DFT results

Ti5Co2 in C2/c (+2% uniaxial strain along [010]) was studied in r2SCAN meta-GGA, where its lattice constant a equals 13.53 Å, its lattice constant b equals 5.689 Å, its lattice constant c equals 5.568 Å, its density equals 5.543 g/cm³, its mean distance to the nearest neighbour equals 2.332 Å and its shortest distance from Co to its first shell of neighbours equals 2.305 Å. Within GGA-PBEsol, hexagonal AgLuO2 in P6_3/mmc, no. 194 (applied [0001]–[1-100] shear of +2.25%) (remark: doubtful) is found to have a hole mass (harmonic mean over directions) of 1.256 m_e. Within PET-MAD-S 1.6 (machine-learned potential), IBr3 in P-1 (remark: doubtful: it includes the strain energy of another functional's geometry) is found to have a formation energy of -0.24 eV per atom. triclinic Li4S6SiSn in P1, no. 1 ([100] axis strained uniaxially by +3%) was studied in r2SCANh, where its theoretical smallest direct gap equals 3.540 eV and its median energy of the optical transitions equals 7.824 eV. tetragonal LaSb in P4/mmm, no. 123 (constrained to the PuSb lattice) was studied in GGA-PBEsol (remark: without LO-TO splitting), where its highest zone-center phonon frequency equals 189 cm⁻¹. Within HSE06 hybrid DFT, monoclinic Al2Ba3In4 in C2/m, no. 12 is found to have a density of states within about 0.2 eV of the Fermi level of 0.382 states/eV per atom. orthorhombic O3SnZr in Amm2, no. 38 was studied in DD-r2SCANH, where its theoretical band gap equals 3.36 eV. monoclinic Fe7Hf2 in C2/m, no. 12 (applied [100]–[010] shear of +2.25%) was studied in PBEsol+DMFT, where its largest lasting moment of a d shell in the paramagnet equals 1.509 μB, its largest instantaneous moment of a d shell equals 2.249 μB and its mass enhancement of the quasiparticles equals 2.935. orthorhombic Al6NbTi in Cmmm, no. 65 was studied in GGA-PBEsol, where its bulk modulus equals 123 GPa. Within GLLB-SC, trigonal S in P3_221, no. 154 is found to have a mean electron effective mass of 1.05 electron masses. Within r2SCAN+D3(BJ), C7H6N2 in P21 (at 1.5 GPa) is found to have a mean electron effective mass of 2.57 electron masses. Within DFT-LDA, monoclinic HgS2Zn in P2_1/m, no. 11 is found to have a shear modulus (Hill average) of 10.81 GPa, a Young's modulus (Hill average) of 27.14 GPa and a Poisson's ratio (Hill average) of 0.255. Within B1WC, orthorhombic O2Se in P2_12_12_1, no. 19 is found to have a theoretical band gap of 4.72 eV. ZrTiCo2 in Fm-3m was studied in PET-OMat-S (machine-learned potential), where its lowest optical phonon at the zone centre (negative if imaginary) equals 149.8 cm⁻¹. orthorhombic In2S2Te in Immm, no. 71 was studied in GGA-PBEsol, where its volume equals 26.8 Å³ per atom. monoclinic IrS4Tl4 in C2/m, no. 12 was studied in GGA-PBEsol, where its formation energy equals -0.24 eV per atom.